La4CuAl (P4/mmm)
functional: BEEF-vdW
E_form: -0.15 eV per atom

Ag1 Cs1 Te1 (P-6m2, no. 187)
functional: vdW-DF3-opt2
E_form: -0.67 eV per atom

In3Ga2AlSb6 (P-4m2)
functional: r2SCAN
E_form: -0.22 eV per atom

Cu3 Li1 Te4 Ti1 (P-43m, no. 215)
functional: rSCAN
remark: doubtful: it includes the strain energy of another functional's geometry
E_form: -0.55 eV per atom

YScIn2N4 (P2/m)
functional: WC
remark: doubtful: it includes the strain energy of another functional's geometry
E_form: -0.88 eV per atom

Au2 Ge1 Pd1 Sr1 (Imm2, no. 44)
functional: HSE06
E_form: -0.58 eV per atom

Pd6 Sc4 Ti1 V1 (C2/m, no. 12)
functional: rMS-RPBEl
remark: doubtful: it includes the strain energy of another functional's geometry
E_form: -0.74 eV per atom

Al2 Au1 Ni3 Ti2 (P-4m2, no. 115)
functional: r2SCAN
E_form: -0.56 eV per atom

S2 Sb1 Sc1 (C2/c, no. 15)
functional: HSE06
remark: doubtful: it includes the strain energy of another functional's geometry
E_form: -1.29 eV per atom

Ba2 Ca1 Mg1 Se6 Zn2 (C2/m, no. 12)
functional: PBEsol
E_form: -1.46 eV per atom

Hf1 Li1 N1 O1 (P-6m2, no. 187)
functional: LDA
E_form: -2.38 eV per atom

ordered GaP0.6Sb0.4 (R3m, no. 160)
functional: LDA
E_form: -0.24 eV per atom

Ba2 O5 Sc2 (P4/mmm, no. 123)
functional: BLYP
E_form: -3.30 eV per atom

Au2 Cu1 In4 (R-3m, no. 166)
functional: r2SCAN
E_form: -0.21 eV per atom

Cs1 P1 Zn1 (P-6m2, no. 187)
functional: r2SCAN
E_form: -0.53 eV per atom

Ge3 S2 Se1 Sn1 Te1 (Pm, no. 6)
functional: LDA
remark: doubtful: it includes the strain energy of another functional's geometry
E_form: -0.23 eV per atom

GeSnO (P3m1)
functional: RPA@r²SCAN
remark: doubtful: it includes the strain energy of another functional's geometry
E_form: -0.32 eV per atom

I1 K2 O6 Y1 (Fm-3m, no. 225)
functional: r2SCAN
E_form: -1.91 eV per atom

Y2PdSn (Amm2)
functional: SCAN
E_form: -0.94 eV per atom

Bi1 In1 O4 (P2/c, no. 13)
functional: PBEsol+D3(BJ)
remark: doubtful: it includes the strain energy of another functional's geometry
E_form: -1.26 eV per atom

O4 Sn1 Zr1 (P2_12_12_1, no. 19)
functional: MACE-MPA-0 (machine-learned potential)
E_form: -2.57 eV per atom

Au1 Fe1 O6 Sr2 (R-3, no. 148)
functional: HSE06
remark: not the ground state; doubtful
E_form: -1.57 eV per atom

Pt1 Ru1 W2 (Cmmm, no. 65)
functional: HSE06
E_form: -0.14 eV per atom

Ga3Al2As4Sb (R3m)
functional: AM05
remark: doubtful: it includes the strain energy of another functional's geometry
E_form: -0.30 eV per atom

Si1 Zn2 Zr1 (P4/mmm, no. 123)
functional: r²SCAN+D3(BJ)-ATM
E_form: -0.43 eV per atom

Zn2ZrN2 (P-3m1)
functional: r2SCAN
E_form: -0.69 eV per atom

Al4 Rh3 Ru1 (Pmmm, no. 47)
functional: PBEsol
E_form: -1.02 eV per atom

VRuAs (F-43m)
functional: r2SCAN
E_form: -0.47 eV per atom

Cd4 S3 Te2 Zn1 (P1, no. 1)
functional: r2SCAN
E_form: -0.71 eV per atom

Pd1 V1 (P4/mmm, no. 123)
functional: PBEsol
E_form: -0.22 eV per atom

Cl1 O1 Tl3 (C2/m, no. 12)
functional: LDA
remark: doubtful: it includes the strain energy of another functional's geometry
E_form: -0.77 eV per atom

Cu2 Ga2 S1 Te3 (C2, no. 5)
functional: PBEsol
E_form: -0.31 eV per atom